Formula & Symmetry & Case & Theory & Remark & Result \\
\hline
Au & Fm-3m & vacancy-assisted La migration, substitutional on the Au site, paired with V_Au & r2SCAN meta-GGA & - & QTAIM charge of La in the ground-state configuration 1.71 e; La magnetic moment in the lowest-energy configuration 0 μ_B; relaxation volume in the lowest-energy state 9.6 Å3; shortest La-Au distance in the lowest-energy state 2.95 Å \\
wurtzite AlN & P6₃mc & complex formed by Al-site B and N-site S, charge 0, spin 1/2, about Cs symmetry, nucleus: Al with 4 N at 1.88 to 1.92 Å, 2.49 Å from the atom with the most spin, mean of 2 alike & HSE06 hybrid DFT & this charge is never the stable one; the isotropic part lacks core polarization & isotropic component of the aluminum-27 hyperfine interaction -10.1 MHz; ²⁷Al anisotropic hyperfine constant b (A∥ = a + 2b) 5.44 MHz \\
Sb at one Si site 4.5 Å deep in the Si-terminated hexagonal MoSi₂(10-11) slab & - & - & r2SCAN+rVV10 on rescaled rev-vdW-DF2 geometries & the same calculation in rev-vdW-DF2 missed its lab check on pure metals & substitution energy of Sb for Si (Sb referenced to gas-phase SbH₃ minus 3/2 H₂, Si to solid Si) 0.84 eV \\
ordered Hf₀.₅Zr₀.₅O₂ & Pc & complex formed by Hf-site Si and Hf-site Si, polar orthorhombic phase, Hf and Zr in alternate (001) planes, charge -1, spin 1/2, about C1 symmetry, nucleus: Zr with 8 O at 2.15 to 2.62 Å, with the most spin & PBEsol on HSE06 geometries & this charge is never the stable one & integrated spin magnetization in the atom's Voronoi volume 0.487 electrons \\